Calculated properties

Crystal	Symmetry	Method	Highest zone-centre vibration of the computed cell [cm⁻¹]
ordered Mg0.25Cd0.75S	I-42m	AM05	339.4